DFT results

compound & space group & system & method & remark & result \\
\hline
ordered PtGe$_{0.5}$Si$_{0.5}$ & Pmc2$_1$ & (001) biaxial strain, ε = +1% & PET-OMat-S (machine-learned potential) & - & energy relative to the unstrained cell 1.400 meV/atom; mean in-plane stress, positive in tension 1.367 GPa \\
PtNiSi & I$\bar{4}$m2 & - & MACE-MPA-0 (machine-learned potential) & - & shear modulus (Hill average) 50.81 GPa; Young's modulus (Hill average) 138.9 GPa; elastic constant C11 238.5 GPa; elastic constant C12 140.8 GPa; elastic constant C44 52.19 GPa; Poisson's ratio (Hill average) 0.366 \\
NbW$_2$C$_2$N & P3m1 & (0001) biaxial strain, ε = +1% & PET-OMat-S (machine-learned potential) & - & volume 11.0 Å³ per atom \\
delta′-niobium(III) nitride & P6$_3$/mmc & relaxed from the NiAs structure type & LDA & doubtful: it includes the strain energy of another functional's geometry & energy relative to the P63/mmc structure 124.9 meV/atom \\
TaGeSi & P3$_2$12 & - & GGA-PBE & - & density of states within about 0.2 eV of the Fermi level 0.364 states/eV per atom \\
Sn$_3$N$_4$ (tritin tetranitride) & I$\bar{4}$3d & - & GGA-PBEsol & - & electron effective mass 0.09 electron masses \\
Zn$_2$HfSnO$_6$ & R3 & (10$\bar{1}$0) biaxial strain, ε = +1.6% & GGA-PBEsol & - & computed band gap 2.30 eV \\
ordered In$_{0.75}$Ga$_{0.25}$Se$_{0.75}$S$_{0.25}$ & P3m1 & (0001) biaxial strain, ε = -1.2% & PBE+D3(BJ) & - & strain normal to the (0001) plane 0.771 % \\
ordered Hf$_{0.5}$Zr$_{0.25}$Ti$_{0.25}$S$_2$ & P2/m & shear strain of +2.25% between the [010] and [001] directions & LDA & - & energy relative to the unstrained cell 0.549 meV/atom; shear stress 0.385 GPa \\
InTl3C3 & P-6m2 & - & GGA-PBEsol & - & volume 19.4 Å³ per atom \\
Co$_2$Al$_{13}$Cd & Amm2 & (001) biaxial strain, ε = +1% & GGA-PBE & - & lattice constant a 8.633 Å; lattice constant b 5.335 Å; lattice constant c 11.56 Å; density 3.624 g/cm³; mean distance to the nearest neighbour 2.552 Å; shortest distance from Co to its first shell of neighbours 2.420 Å \\
W$_2$PtGa$_5$ & P4/mmm & - & PW91 & - & density of states within about 0.2 eV of the Fermi level 0.536 states/eV per atom \\